Simulation summary

Q: What does BLYP give for trigonal MgZnO2(11-20) surface (P3m1) (8.2 Å thick film) (remark: doubtful: it includes the strain energy of another functional's geometry)?
A: The surface energy γ is 1.04 J/m2.

Task: estimate the DFT-r2SCAN result for monoclinic As2Sb2S3Te3(010) surface (C2/m) (4.0 Å thick film) (remark: doubtful: it includes the strain energy of another functional's geometry).
Answer: surface energy γ 0.04 J/m2